DFT results

- TlAsSe2 in P21: r²SCAN total magnetic moment per atom 0.0 μB/atom
- configuration 028285 of 3 N and 3 H added to Ru(0001) lacking 1 host Ru: PBEsol relative energy (starting structure = 0) -1.21 eV
- NaPa4 in P4/nmm, (001) surface plane: r²SCAN work function 2.6 eV
- PdSbSe in P213, (100) surface: r2SCAN+rVV10 surface energy per unit area 0.7 J/m2
- ZnInGaO4 in R3m, neutral oxygen-site vacancy, at the O-rich extreme: r²SCAN formation energy E_f 4.5 eV
- 1T-RhTe2 in P-3m1: r²SCAN density ρ 8.02 g cm⁻³, energy relative to the most stable decomposition products 35 meV/atom, cohesive energy 3.76 eV atom⁻¹, density of states at the Fermi level 0.55 per eV per atom; vs experimental value: density 8.26 g/cm³ (X-ray density)
- Na3Mg2SbO6 in C2/m: r²SCAN enthalpy of formation -2.2 eV atom⁻¹
- PbHfO3 in R3c: r2SCAN with spin-orbit coupling r²SCAN spin-splitting energy ΔE at the VBM 10 meV, αR (VBM, r2SCAN) 0.25 eV Å, fraction of the valence-band-edge spin texture along a single axis (r2SCAN) 85 %, overall weight of one spin axis in the VB-edge spin texture with the r2SCAN meta-GGA 50 %, CBM spin splitting (r2SCAN) 15 meV